Calculated properties

amorphous InGaZnO_x (In/Ga/Zn molar ratio 4/2/3), O atom (bonded to 2 In, 1 Ga and 1 Zn; to 1 In, 1 Ga and 1 Zn without the defect; 2.92 Å from the defect) at interstitial H (charge +1; as a hydroxyl; nearest metals Zn at 2.3 Å, In at 2.6 Å, In at 2.6 Å, Zn at 2.6 Å and In at 3.0 Å) by r2SCAN (remark: such values missed their lab check; a learned potential made the glass; the structure isn't a minimum in HSE06; includes a lasting rearrangement of the glass) => ¹⁷O quadrupolar coupling constant C_Q 1.85 MHz, η (EFG) 0.61
one Au atom on free-standing pristine monolayer 1H-WSe2, at 4% biaxial tension by rev-vdW-DF2 on r²SCAN+rVV10 geometries (remark: not checked against measurements) => through-plane migration barrier across the sheet from the landing site 2.27 eV
clean (111) surface of rhodium, Si atom (in SiH; bonded to H, and to 3 Rh of the surface; one of 2 alike) of reacted Si2H6 (split into H2Si2 (on Rh) and 4 × H (on Rh)), areal coverage of 1.01 per square nanometer by r²SCAN on r²SCAN+rVV10 geometries (remark: other products may be lower) => Si Bader charge (ground state) 1.65 e, Bader charge on core-ionised Si, counting the hole's positive charge 0.43 e, gain in QTAIM electron population of the adsorbate due to the core hole (exaggerates the charge transfer) 1.86
gas-phase dissociative ionization e⁻ + InMe2(SH) → InMe(SH) + CH3⁺ + 2 e⁻ by r²SCAN-D4//ωB97X-D3(BJ) (remark: not checked against measurements) => thermodynamic energy threshold E_thr at 0 K 12.54 eV
surface reaction MoOI3_ads → MoOI2_ads + I_ads on Mo(110) with 8.0 × 10¹⁴ cm⁻² of preadsorbed O, supercell area of 1.12 nm² by RPBE//rev-vdW-DF2 (remark: the layer rearranges into a higher form than its reference, and a lower one may exist; the barrier may be too high, as the path starts above the reactants' lowest state; the saddle has no imaginary mode on a rigid slab) => barrier height from the adsorbed reactant to the transition state 0.65 eV, reverse Ea relative to isolated adsorbed products 0.93 eV
Mg-doped monoclinic ZrO2 (P21/c) with Mg on 6.25% of cation sites and charge-compensating vacancies on 3.12% of O sites, film constrained in plane to the (001) net of the polar phase, biaxially strained by -2%, own lowest-energy orientation, alloy modeled by one Zr30Mg2O62 SQS by r2SCAN (remark: not checked against measurements) => average clamped static dielectric constant 18.3, ε⊥ at constant strain (long axis ∥ film normal, twofold axis in the film plane) 16.2, direction-averaged optical permittivity 4.72, smallest principal static relative permittivity, strain-clamped 16.1, intermediate principal value of the clamped static dielectric tensor 19.3, highest principal static relative permittivity at constant strain 19.6
baddeleyite-type HfO2, point defect Fe_i, charge +1, spin 3/2, about Ci symmetry, nucleus: O with 4 Hf at 2.17 to 2.27 Å, 2.61 Å from the atom with the most spin, mean of 2 alike by DD-PBE0 on HSE06 geometries => isotropic hyperfine interaction with the oxygen-17 nucleus -5.86 MHz, b(¹⁷O) in A∥ = a + 2b -1.52 MHz, eQV_zz/h at the ¹⁷O nucleus 1.11 MHz, net spin within the atom's Voronoi cell 0.019 electrons
GaH⁻ formation through loss of neutral AsH3 in DEA to gaseous GaH(AsH3) by B2GP-PLYP-D3(BJ)//ωB97X-D3(BJ) (remark: not checked against measurements) => thermodynamic energy threshold E_thr at 0 K 0.16 eV